DFT results

r2SCAN+rVV10 run on a shorted capacitor of wurtzite Al0.67Sc0.33N (0001) between Ti-ended TiN(111) electrodes, 8 cation planes thick, ordered alloy with zigzag chains of the rarer cation, rock-salt TiN strained to fit the film, abrupt single-domain model, with 1/3 N removed for each outermost cation at its top interface, polarized away from the top interface, at the interface that the polarization points away from (remark: not checked against measurements; the electrode is strained by up to 5.6%) finished: areal density of contacts from the film's Sc to the electrode's Ti = 14.5 per nm², shortest length of contacts from the film's Sc to the electrode's Ti = 2.64 Å, mean length of contacts from the film's Sc to the electrode's Ti = 3.11 Å